Calculated properties

Ti<sub>2</sub>InC MAX phase; r2SCAN + spin-orbit coupling (remark: The undoped crystal's own electrons and holes change the coefficient by 10 μV/K or more up to 10²¹ per cm³ at 300 K, up to 10²¹ at 600 K and up to 10²¹ at 900 K, and the second set's often at heavier doping and lower temperature too. Those values hang on the overlap, and on giving electrons and holes the same relaxation time. r2SCAN can close a real gap. HSE06 gives these bands no gap); intrinsic Seebeck coefficient at 300 K: 7 μV K⁻¹; intrinsic Seebeck coefficient at 600 K: 13 μV K⁻¹; intrinsic Seebeck coefficient at 900 K: 19 μV K⁻¹
HfSi<sub>2</sub>O<sub>6</sub> (C2/c); r²SCAN; formation energy: -3.3 eV per atom
Mn<sub>3</sub>Pd<sub>5</sub> intermetallic (Cmmm), calculated at 300 K; r²SCAN (remark: metallic, and in good metals electrons carry most of the heat; the lattice part leaves out scattering by electrons, so may be too high); κ<sub>e</sub> at 300 K (Wiedemann–Franz, PBEsol): 81 W/mK; lattice thermal conductivity (k<sub>L</sub>): 5.3 W/mK; lattice thermal conductivity without isotope scattering: 5.4 W/mK; lattice thermal conductivity at a grain size of 100 nm: 4.2 W/mK; lattice component of thermal diffusivity: 2.0 mm²/s; volumetric specific heat at constant volume: 2.66 MJ/(m³ K); anharmonic linewidth/frequency (heat-capacity-weighted, %): 1.5
Ba2CaF8 (Cm); r²SCAN; √⟨u_a²⟩ of Ba at 298 K: 0.102 angstrom; b-axis RMS displacement of Ba at 298 K: 0.099 angstrom; rms displacement of Ba along c at 298 K: 0.097 angstrom; √⟨u_a²⟩ of Ca at 298 K: 0.098 angstrom; b-axis RMS displacement of Ca at 298 K: 0.099 angstrom; rms displacement of Ca along c at 298 K: 0.122 angstrom
1T-TiS<sub>2</sub>; r2SCAN+rVV10; distance to the convex hull: 0.0 meV per atom; E<sub>coh</sub>: 5.20 eV per atom; mass per unit volume: 3.22 g/cm3; vs experiment: cohesive energy = 4.94 eV per atom (heats of formation), density = 3.22 g/cm³ (293 K)
BiB2O4F (P32); r²SCAN (remark: signs depend on the cell's orientation); linear EO (Pockels) coefficient r<sub>33</sub>: 2.20 pm/V; linear EO (Pockels) coefficient r<sub>22</sub>: 2.06 pm/V; linear EO (Pockels) coefficient r<sub>51</sub>: 1.80 pm/V; linear EO (Pockels) coefficient r<sub>13</sub>: 1.77 pm/V; linear EO (Pockels) coefficient r<sub>41</sub>: -0.11 pm/V; linear EO (Pockels) coefficient r<sub>11</sub>: -0.04 pm/V
pyrite-type PdN<sub>2</sub>, hole transport; r2SCAN + spin-orbit coupling (remark: The undoped crystal's own electrons and holes change the coefficient by 10 μV/K or more up to 10²⁰ per cm³ at 300 K, up to 10²¹ at 600 K and up to 10²¹ at 900 K, and the second set's often at heavier doping and lower temperature too. Those values hang on the gap, and on giving electrons and holes the same relaxation time. r2SCAN usually makes a gap too narrow. HSE06 gives these bands a gap of 0.16 eV); 900 K Seebeck coefficient when doped to 1e+18 carriers per cubic centimeter: 11 μV K⁻¹; 900 K Seebeck coefficient when doped to 1e+19 carriers per cubic centimeter: 12 μV K⁻¹; 900 K Seebeck coefficient when doped to 1e+20 carriers per cubic centimeter: 23 μV K⁻¹; 900 K Seebeck coefficient when doped to 1e+21 carriers per cubic centimeter: 97 μV K⁻¹
CaGeO<sub>3</sub> (I4<sub>1</sub>/a), calculated at 600 K; r²SCAN; Λ<sub>median</sub> of heat-carrying phonons: 22 nm; κ-weighted median phonon speed: 3.7 km s⁻¹; κ-weighted median phonon relaxation time: 5.1 ps
yttrium aluminum oxide (Y<sub>4</sub>Al<sub>4</sub>O<sub>11</sub>) (P1); r²SCAN; max. polar LO freq.: 747 1/cm
calcium zinc tungsten nitride (CaZn<sub>2</sub>WN<sub>4</sub>) (Pmn2<sub>1</sub>); r²SCAN; mass-specific isochoric heat capacity at 298 K: 0.370 J/(g K)
vanadomalayaite (CaVSiO<sub>5</sub>); r2SCAN+U; total magnetic moment per atom: 0.0 Bohr magnetons per atom
calcium zinc tungsten nitride (Ca<sub>2</sub>ZnWN<sub>4</sub>) (Pmn2<sub>1</sub>); r²SCAN (remark: signs depend on the cell's orientation); linear EO (Pockels) coefficient r<sub>33</sub>: 1.98 pm/V; linear EO (Pockels) coefficient r<sub>23</sub>: -1.00 pm/V; linear EO (Pockels) coefficient r<sub>42</sub>: -0.61 pm/V; linear EO (Pockels) coefficient r<sub>13</sub>: -0.49 pm/V; linear EO (Pockels) coefficient r<sub>51</sub>: -0.44 pm/V
AsOF<sub>3</sub> (P1); r2SCAN+rVV10 (remark: without LO-TO splitting); maximum zone-center phonon frequency (no LO-TO splitting): 905 1/cm
NaBaP<sub>3</sub>O<sub>9</sub> (P2<sub>1</sub>2<sub>1</sub>2<sub>1</sub>), calculated at 300 K; r²SCAN; phonon thermal conductivity in the a direction inside one 100 nm grain: 0.72 W/mK; grain-interior phonon thermal conductivity parallel to b at 100 nm grain size: 0.95 W/mK; c-axis lattice thermal conductivity of a single 100 nm grain: 0.84 W/mK
gillespite II (BaFeSi<sub>4</sub>O<sub>10</sub>); r2SCAN+U; wavenumber shift per unit pressure of the highest-lying mode: 0.5 cm-1/GPa; Grüneisen parameter of the highest-frequency mode: 0.02; B: 55 GPa; vs experiment: BaFeSi4O10 (gillespite I (tetragonal), P4/ncc): bulk modulus = 62 GPa (single crystal, isothermal, static compression)
magnesium mercury selenide (MgHg<sub>3</sub>Se<sub>4</sub>) (P-43m); r2SCAN+rVV10; nearest-neighbour bond length d(Mg–Se): 2.57 angstrom; nearest-neighbour bond length d(Hg–Se): 2.66 angstrom